Simulation summary

* Si (elemental silicon), C on a lattice site complexed with Ga on a lattice site, charge -1, C3v symmetry, local vibrational mode: the highest of 2, 2-fold degenerate: HSE06 at r²SCAN's lattice vibrational wavenumber in the harmonic approximation using a cell with 64 sites and a single k point 657 1/cm
* hydroxylated α-Al2O3(0001), with 15.3 bridging OH per nm², band of the O-H stretch of OH bonded to two Al (the lower in wavenumber of 2 such; one mode per cell) at the reacting site before the step O-H* + SiMe2(NMe2)2 → O-SiMe2(NMe2)* + HNMe2, 1.4 nm² cell: r²SCAN+rVV10 (remark: such values missed their lab check in r2SCAN+rVV10) harmonic vibrational frequency 3806 1/cm, anharmonic frequency (Morse estimate) 3619 1/cm, harmonic wavenumber with deuterium substituted for hydrogen 2769 1/cm
* β-Si3N4(0001) with 6.0 NH2 and 6.0 NH per nm², band of the Si-N stretch of NH2 bonded to Si (mixed with the motion of the slab's own bonds; 2 modes per cell) at the reacting site before the step N-H* + HfCp(NMe2)3 → N-Hf(C5H5)(NMe2)2* + HNMe2, 1.5 nm² cell: r²SCAN+rVV10 (remark: such values missed their lab check in r2SCAN+rVV10) ω_harm (intensity-weighted mean) 836 1/cm, harmonic wavenumber with deuterium substituted for hydrogen 794 1/cm
* 4H-carborundum, Si-site Al complexed with O at an interstitial site, 4H polytype, charge -1, Cs symmetry, local vibrational mode: the only one, an asymmetric C-O-Si stretch: PBEsol at r²SCAN's lattice harmonic frequency 1228 1/cm
* monoclinic gallia, C at an interstitial site, charge +4, Cs symmetry, local vibrational mode: the highest of 4 found about its light atoms, mainly a stretch of O-C: RPBE at r²SCAN's lattice (remark: its lab check passed, but had no case like this; further local modes may be missing) harmonic frequency 1495 1/cm
* amorphous SiO2 with 4.1 OH per nm², band of the O-H stretch of hydrogen-bonded OH bonded to Si (one mode per cell) at the reacting site after the step O-H* + O-SiCl3* → (O)2SiCl2* + HCl (earlier: SiCl4 binds at O-H and loses Cl as HCl), 1.5 nm² cell: r²SCAN+rVV10 (remark: such values missed their lab check in r2SCAN+rVV10; one small patch, and a learned potential made the glass; the product may have lower forms) harmonic vibrational frequency 3693 1/cm, harmonic wavenumber with deuterium substituted for hydrogen 2690 1/cm
* gaseous Rh(O)H2⁻, singlet, anion of: dihydridooxorhodium: ωB97X-D3(BJ) harmonic frequency 1 of 6 (lowest to highest) 551 1/cm, harmonic frequency 2 of 6 (lowest to highest) 558 1/cm, harmonic frequency 3 of 6 (lowest to highest) 685 1/cm, harmonic frequency 4 of 6 (lowest to highest) 864 1/cm, harmonic frequency 5 of 6 (lowest to highest) 2007 1/cm, harmonic frequency 6 of 6 (lowest to highest) 2060 1/cm
* Ge (germanium), H at an interstitial site complexed with H at an interstitial site, at the measured lattice, charge 0, Cs symmetry, local vibrational mode: the highest of 4, mainly a stretch of H-H: RPBE (remark: the cell may be too small) vibrational wavenumber in the harmonic approximation using a cell with 64 sites and a single k point 3915 1/cm
* a-HfO2 with 6.7 surface OH sites per nm², band of the O-H stretch of OH bonded to Hf (one mode per cell), in-plane cell area of 1.2 nm²: r²SCAN+rVV10 (remark: such values missed their lab check in r2SCAN+rVV10; one small patch, and a learned potential made the glass) harmonic vibrational frequency 3842 1/cm, anharmonic frequency (Morse estimate) 3655 1/cm, harmonic wavenumber with deuterium substituted for hydrogen 2797 1/cm
* AlN(10-10), with one NH2 on each top Al and one H on each top N, band of the scissor of NH2 bonded to Al (3 modes per cell) at the reacting site before the step N-H* + Hf(NEtMe)4 → N-Hf(NEtMe)3* + HNEtMe, 0.9 nm² cell: rev-vdW-DF2 ω_harm (intensity-weighted mean) 1521 1/cm
* gaseous Ta(OH)⁻, quartet, anion of: hydroxotantalum: ωB97X-D3(BJ) harmonic frequency 1 of 3 (lowest to highest) 521 1/cm, harmonic frequency 2 of 3 (lowest to highest) 577 1/cm, harmonic frequency 3 of 3 (lowest to highest) 3771 1/cm